| Compound | Symmetry | System | Functional | Remark | Result |
|---|---|---|---|---|---|
| GeSi8C | R3m | - | rVV10 | - | density of states within about 0.2 eV of the Fermi energy 0.052 states/eV per atom |
| V11Co | #71 | - | HISS | - | calculated VBM–CBM gap 0.0 eV |
| AgCN (silver cyanide) | #160 | biaxially strained by +1% in the (11-20) plane | GLLB-SC | - | mh* (harmonic average over directions) 1.865 m₀ |
| Al3PO7 | #160 | - | TASK | - | electron band mass 0.47 m₀ |
| C4H5BrN2O | #2 | 1 GPa | optB88-vdW | - | mh* (harmonic average over directions) 2.861 m₀ |
| LiCa2AgCl6 | #146 | 1.5 GPa | N12 | doubtful | mh* (harmonic average over directions) 3.528 m₀ |
| Ba2Al2O5 | #123 | - | MACE-MPA-0 (machine-learned potential) | - | lowest Γ-point phonon frequency excluding acoustic modes (imaginary reported as negative) 102.0 cm-1 |
| Nb2GaC (niobium gallium carbide) | #160 | - | PET-OMAD-S (machine-learned potential) | - | formation energy -0.6 eV/atom |
| RuCoNi2Si8 | #166 | under uniaxial strain of -3% in the [1-100] direction | MACE-MPA-0 (machine-learned potential) | - | V/N 14 Å³/atom |
| LaFeCuAl5 | #44 | [001], [010] shear strain component = +6.75% | HSE | - | calculated VBM–CBM gap 0.0 eV |
| Mg4Zn3CdSe8 | #5 | under uniaxial strain of +4.5% in the [001] direction | HSE | - | cell length a 8.324 angstrom; unit-cell edge length b 11.37 angstrom; c-axis length 8.695 angstrom; crystallographic density Dx 4.188 g/cm^3; mean nearest-neighbor separation 2.514 angstrom; shortest center-to-vertex distance in the Se coordination polyhedron 2.466 angstrom |
| Ga2TaSbO8 | #65 | - | GGA-PBEsol | - | V/N 11 Å³/atom |